Simulation summary

We ran HSE06 on Sc4Al3InO12 in P-1 (remark: doubtful: the cell and its end members may not have kept one structure) and found that its mixing enthalpy with respect to Pnma ScAlO3 and Pnma ScInO3 is 30.14 meV per atom.